| formula | case | method | remark | result |
|---|---|---|---|---|
| alpha-cristobalite SiO2 (101) surface, single silanol coverage 4.9 /nm² | reaction O-ZnCl* + H → O-Zn* + HCl (ligand's removal by a hydrogen atom; following O-H* + ZnCl2 → O-ZnCl* + HCl; the grafted Zn is bonded to one O and one OH of the surface), 1.63 nm² slab cell | r²SCAN+rVV10 | not checked against measurements | adsorption energy before reaction (negative if bound) -0.03 eV; reaction energy (from the separated reactants to the separated products) 0.33 eV; reaction energy (from the separated reactants to the adsorbed products, before desorption) -0.24 eV; desorption energy of the gaseous product 0.57 eV |
| (100) germanium with a 2×1 dimer reconstruction and every dimer atom singly Cl-terminated | etch step (*Ge)2(*GeCl)GeCl + HF(g) → (*Ge)2GeClF + *GeHCl (HF breaking the Ge-Ge dimer bond), periodic slab with a lateral area of 1.28 nm² | HSE06-D3(BJ)//r²SCAN+rVV10 with a ωB97M-V cluster correction | not checked against measurements | adsorption energy before reaction (negative if bound) -0.27 eV |
| bare p(2×2)-reconstructed Si(100) with tilted dimers | reaction H2O → OH* + H* (dissociative adsorption), periodic cell with a 1.18 nm² cross section | HSE06-D3(BJ)//r²SCAN+rVV10 | not checked against measurements | adsorption energy before reaction (negative if bound) -0.89 eV; reaction energy (from the separated reactants to the product, at the best site found) -2.54 eV |
| β-Si3N4(0001) with 6.0 OH and 6.0 NH per nm² | etch step (*N)Si(OH)3 + H2O(g) → *NH + Si(OH)4(g) (H2O breaking the last Si-N back bond, with a neighbouring group of the surface as the proton's relay; once the site has reacted with 2 H2O), 1.50 nm² cell | RPBE//r²SCAN+rVV10 | not checked against measurements; the reference surface relaxed to a lower form; the surface is metastable, as it has a lower form | adsorption energy before reaction (negative if bound) -0.19 eV; reaction energy (from the separated reactants to the separated products) -0.47 eV; reaction energy (from the separated reactants to the separated products, at the best site found) -0.74 eV; reaction energy (from the separated reactants to the adsorbed products, before desorption) -0.74 eV |